{"compound": "amorphous GaZnO_x (Ga/Zn = 5/1)", "system": "Ga atom (bonded to 4 O and 1 H; to 4 O without the defect; 1.81 Å from the defect) at interstitial H (charge -1; as H on metal; nearest metals Ga at 1.7 Å, Ga at 1.8 Å, Ga at 2.8 Å, Ga at 3.0 Å and Ga at 3.6 Å)", "method": "r2SCAN", "remark": "not checked against measurements; a learned potential made the glass; usually not the lowest form at this charge; includes a lasting rearrangement of the glass; without the cell's charged background, about 0.2 eV higher per unit of positive charge; with the core hole its sign may differ", "initial-state Ga 1s binding-energy shift (relative to its element's mean in the defect-free film) [eV]": -0.03, "initial-state Ga 1s binding-energy shift (relative to the same atom without the defect) [eV]": -0.15}